First-principles data

With DFT-r2SCAN, we obtain for a dilute Br solute in Ti2SiC (space group P63/mmc) a ΔH_sol(Br on C site) of 3.28 eV, an enthalpy of solution of Br substituting for C at the solubility limit of 4.89 eV and a volume change per Br atom substituting for C of 14.1 Å³.